{"formula": "monoclinic GeSi₃O₈", "sg": "C2", "case": "neutral vacancy on the silicon sublattice (V_Si) (site 2 of 2), calculated in a cell of 24 atoms", "xc": "PBEsol", "calculated largest energy gap near the Fermi level [eV]": 2.632, "calculated gap between the highest occupied and lowest unoccupied levels [eV]": 1.165}
{"formula": "orthorhombic Zn₂Mg₃O₅", "sg": "Immm", "case": "(001) surface plane, slab thickness = 22.5 Å", "xc": "PBE+D3(BJ)", "remark": "doubtful: it includes the strain energy of another functional's geometry", "specific surface energy [J m-2]": 2.5}